potassium yttrium zinc chloride KYZnCl₆ (space group P312) by DFT-PBEsol -> static dielectric constant 7.7
low quartz (silicon dioxide) by DD-RSH-CAM -> computed bandgap energy 10.77 eV; vs lab value: band gap = 9.0 eV (quartz, approximate)
21H-carborundum by DFT-PBEsol -> average electron effective mass 0.48 m_0; vs lab value: SiC (phase not stated): electron mass = 0.6 m_e (mean value)
lead tin sulfide PbSnS₂ (space group Amm2), (001) biaxial strain, ε = -1% by rSCAN -> computed minimum direct energy gap 1.124 eV
CdTiN2 (space group Pna21) by rSCAN (remark: doubtful: it includes the strain energy of another functional's geometry) -> heat of formation -0.90 eV/atom
V2TiZr2N5 (space group R3m), +1.5% uniaxial strain along [0001], other dimensions held by PET-OMat-S (machine-learned potential) -> strain energy per atom 2.763 meV atom⁻¹, uniaxial stress (tension positive) 5.641 GPa
ScSbSeTe2 (space group R-3m) by DFT (LDA) (remark: doubtful: it includes the strain energy of another functional's geometry) -> heat of formation -0.78 eV/atom
Mn₂Au₄Zn₃ intermetallic (space group C2/m) by DFT-PBEsol -> heat of formation -0.08 eV/atom
As1 Se1 Sn1 (space group Pnna), at the lattice parameters of GeAsSe by rev-vdW-DF2 -> hole eff. mass (directional harmonic avg.) 0.513 m_0
MoRu₁₂ intermetallic (space group Im3̄) by PET-OMat-S (machine-learned potential) -> heat of formation 0.25 eV/atom
Cu2HgSnTe4 (space group Aem2) by BEEF-vdW -> volume per atom 32.2 Å^3/atom
ZrMn₄In intermetallic (space group F4̄3m), parallel spin alignment by DFT-r2SCAN (remark: doubtful) -> volume per atom 17.4 Å^3/atom
Pb3CdSe2Te2 (space group R-3m) by EV93 -> computed minimum direct energy gap 1.088 eV
Bi1 La1 Lu1 Sb1 (space group R3m) by MACE-MPA-0 (machine-learned potential) -> heat of formation -1.03 eV/atom
C₆H₁₂O₆Re₂S₂ (space group P1̄), under an applied pressure of 4 GPa by TASK -> computed bandgap energy 2.40 eV
ZrGe3 (space group Cmcm) by DFT-r2SCAN -> mass density 6.992 g/cm^3, mean nearest-neighbour (NN) spacing 2.584 angstrom, lattice parameter along the a axis 3.864 angstrom, b-axis lattice constant 19.78 angstrom, lattice parameter c 3.842 angstrom, mean Zr-site bond distance (CN = 10) 2.898 angstrom